Calculations on neutral V_Co in Co3NiSi8 (Pm-3m) (relative to the pure elements, supercell of 24 atoms) with PET-OMat-S (machine-learned potential) yield a defect formation energy of 2.8 eV.
Calculations on neutral V_S (site 5 of 6) in BeCd3Zn2S6 (P3m1) (relative to the pure elements, supercell of 36 atoms) with MACE-MPA-0 (machine-learned potential) yield a defect formation energy of 2.3 eV.
With GGA-PBEsol, we obtain for neutral V_Ag in YAu4Ag (F-43m) (relative to the pure elements, supercell of 24 atoms) a defect formation energy of 0.7 eV.
With vdW-DF-C09, we obtain for neutral H_i in Ag3CuI4 (P-43m) (relative to the pure elements, supercell of 32 atoms) (remark: doubtful: it includes the strain energy of another functional's geometry) a defect formation energy of 0.9 eV.
Calculations on neutral Mg_i in MgAl2 (P-3m1) (24-atom cell, Al-rich growth conditions) with revPBE (remark: doubtful: it includes the strain energy of another functional's geometry) yield a defect formation energy of 3.6 eV.
Calculations on neutral Cu_Mg in cubic Laves phase MgCu2 (24-atom cell, Cu-rich growth conditions) with AM05 (remark: doubtful: it includes the strain energy of another functional's geometry) yield a defect formation energy of 0.7 eV.
With LAK, we obtain for neutral Se_S (site 1 of 2) in Cd5S2SeTe2 (Cm) (relative to the pure elements, supercell of 30 atoms) (remark: doubtful: it includes the strain energy of another functional's geometry) a defect formation energy of 0.2 eV.
Calculations on neutral V_P in Ni2PAs (P3m1) (relative to the pure elements, supercell of 36 atoms) with DFT-LDA (remark: doubtful: it includes the strain energy of another functional's geometry) yield a defect formation energy of 1.0 eV.